Calculated properties

Calculations on Y<sub>2</sub>Ir<sub>2</sub>Si (space group Immm) with DFT-r2SCAN yield a shear modulus μ of 40 GPa and a Young's modulus of 109 GPa.
With DFT-r2SCAN, we obtain for Cu<sub>4</sub>MnS<sub>4</sub> (space group I-42m) an incompressibility of 82 GPa.
With DFT-r2SCAN, we obtain for V<sub>5</sub>Cr<sub>4</sub>Ru (space group P4/mmm) (nonmagnetic calculation) a density ρ of 7.56 g/cm^3, a crystal binding energy relative to isolated atoms of 4.44 eV per atom and an electronic DOS g(E<sub>F</sub>) of 0.636 per eV per atom.
Calculations on MnPtAl (space group P6<sub>3</sub>/mmc) with DFT-r2SCAN yield a shear modulus μ of 56 GPa and a Young's modulus of 150 GPa.
Calculations on Mg7Sn (space group P-6m2) with DFT-r2SCAN yield a density ρ of 2.66 g/cm^3, a crystal binding energy relative to isolated atoms of 1.95 eV per atom and an electronic DOS g(E<sub>F</sub>) of 0.429 per eV per atom.
With DFT-PBEsol, we obtain for Fe<sub>3</sub>Sn<sub>2</sub> (space group R-3m) a formation enthalpy of -0.01 eV per atom.
Calculations on a HfMnSb<sub>2</sub>(01-12) slab (space group P-3m1) with DFT-r2SCAN yield a surface energy γ of 0.81 J m⁻².
Calculations on Ca<sub>3</sub>Co<sub>2</sub>O<sub>7</sub> (space group Cmc2<sub>1</sub>) with DFT-r2SCAN yield a maximum on-site magnetic moment of 0.87 Bohr magnetons, a spontaneous magnetization of 0.00 T and an E(lowest non-FM order) − E(FM) of -6 meV per magnetic atom.
Calculations on ZrTaN<sub>3</sub> (space group Pnma) with DFT-r2SCAN yield a formation enthalpy of -1.47 eV per atom.
With DFT-r2SCAN, we obtain for Th<sub>5</sub>PSe<sub>4</sub> (space group I4/m) an incompressibility of 106 GPa.
Calculations on a Zr<sub>4</sub>TiN<sub>5</sub>(001) slab (space group I4/m) with DFT-r2SCAN yield a surface energy γ of 1.52 J m⁻².
With r2SCAN+rVV10, we obtain for a zinc blende GaAs(100) slab a surface energy γ of 1.11 J m⁻². Measurements on GaAs (F-43m) find a surface energy of 0.73 J/m² (single crystal, (110) face, indentation bend fracture).
With r2SCAN+rVV10, we obtain for Ti<sub>4</sub>Al<sub>3</sub> (space group P6/mmm) a density ρ of 4.02 g/cm^3, an energy above the lowest-energy combination of other phases of 5 meV per atom, a crystal binding energy relative to isolated atoms of 4.81 eV per atom and an electronic DOS g(E<sub>F</sub>) of 0.51 per eV per atom.
Calculations on a Mg<sub>2</sub>Zn<sub>3</sub>Sn<sub>6</sub>(101) slab (space group Cmcm) with DFT-r2SCAN (remark: perhaps lowered by a distortion) yield a surface energy γ of 0.40 J m⁻².
With ab initio molecular dynamics (r2SCAN+rVV10, at a learned potential's melting point), we obtain for Nd<sub>2</sub>OsSi<sub>2</sub> (space group C2/m) (remark: with its light atoms made heavier) an average atomic diffusion coefficient in the melt at the calculated melting point (AIMD) of 0.9 10⁻⁵ cm²/s.
Calculations on hexagonal SmCo4Cu(11-20) (space group #187) with DFT-r2SCAN yield a workfunction of 3.82 eV.